We ran r²SCAN+rVV10 on a single Zn adatom on the Mo(110) surface and found that its shortest distance to an Mo atom at the transition state of the lowest-barrier hop is 2.59 angstrom, its transition-state height above the clean surface's topmost atom, for the lowest-barrier hop is 2.14 angstrom, its Bader partial charge at the lowest-barrier hop's transition state is -0.04 e and its absolute Hirshfeld spin moment of the adatom at the saddle point of the easiest hop is 0.00 μ_B.